Simulation summary

Calculations on the C defect in Al₃₇Ga₈In₃N₄₈ (−1% strain) with HSE (32% exact exchange) yield an energy over the unstrained binaries of 55 meV per cation.
Calculations on C in Al16Ga32N48 with HSE (32% exact exchange) yield an energy over the unstrained binaries of 8 meV per cation.
Calculations on O-doped Al₃₈Ga₉In₁N₄₈ with HSE (32% exact exchange) yield an energy over the unstrained binaries of 17 meV per cation.
With HSE (32% exact exchange), we obtain for C in Al16Ga30In2N48 at +0.6% strain an energy over the unstrained binaries of 23 meV per cation.
Calculations on Sn-doped Al₃₅Ga₁₀In₃N₄₈ with HSE (32% exact exchange) yield an energy over the unstrained binaries of 43 meV per cation.
Calculations on Sn in Al36Ga10B2N48 at +1% strain with HSE (32% exact exchange) yield an energy over the unstrained binaries of 75 meV per cation.
With HSE (32% exact exchange), we obtain for Sn in Al39Ga6In3N48 an energy over the unstrained binaries of 42 meV per cation.
Calculations on the Sn defect in Al₂₂Ga₂₆N₄₈ (−1% strain) with HSE (32% exact exchange) yield an energy over the unstrained binaries of 27 meV per cation.